Simulation summary

InGaZnO4 in a low-density amorphous state at 5.53 g/cm³, Ga atom (bonded to 4 O at 1.82 to 1.88 Å), sample 4, generated by quenching, no defect introduced
functional: r2SCAN with semicore states
remark: such values missed their lab check; a learned potential made the glass
⁷¹Ga quadrupolar coupling constant C_Q: 27.5 MHz